{"compound": "K2PdF4", "space_group": "C2/m", "method": "r²SCAN", "dE_g/dP [meV/GPa]": 17.6, "calculated ∂E_g/∂(ln V) [eV]": -0.51, "calculated logarithmic volume derivative of the minimum direct bandgap [eV]": -0.42, "inverse volume compressibility [GPa]": 29.0}
{"compound": "triclinic NaSc3H14P8O24", "space_group": "P-1, No. 2", "method": "r²SCAN", "dE_g/dP [meV/GPa]": 40.6, "calculated ∂E_g/∂(ln V) [eV]": -1.01, "calculated logarithmic volume derivative of the minimum direct bandgap [eV]": -1.01, "inverse volume compressibility [GPa]": 24.9}